{"compound": "SnGe2Pb5", "space_group": "R3m", "method": "DFT-r2SCAN", "DOS within ~0.2 eV of EF [states/eV per atom]": 0.210}
{"compound": "Cu6InSn", "space_group": "Fm-3m", "system": "at the lattice parameters of Ag6InSn", "method": "rev-vdW-DF2", "DOS within ~0.2 eV of EF [states/eV per atom]": 0.383}